With r2SCAN+rVV10, we obtain for GaEt3 adsorbed on chlorinated monoclinic HfO2(-111), with 2.3 terminal Cl and 6.9 bridging Cl per nm² (coverage 0.76 per nm², intact) a Bader net charge on the adsorbed molecule or its fragments of -0.01 e and a vacuum energy level shift on adsorption of 0.13 eV.
With HSE06 on r2SCAN+rVV10 geometries, we obtain for GaN (wurtzite), Er content 41.7% of cation sites (stress-free, one quasi-random Ga28Er20N48 cell, uniform polarization reversal through the layered hexagonal structure) (remark: 4f levels left out) a calculated energy band gap (at the transition state) of 2.23 eV.